DFT results

a single Ir adatom on Cu(100) under 1.5% of biaxial compression; transition-state theory on r2SCAN+rVV10 (remark: not checked against measurements); rate per path of hopping in the easiest direction (25 °C): 2.6e-06 s⁻¹; rate per path of hopping in the easiest direction (100 °C): 0.011 s⁻¹; rate per path of hopping in the easiest direction (250 °C): 150 s⁻¹; rate per path of hopping in the easiest direction (400 °C): 30000 s⁻¹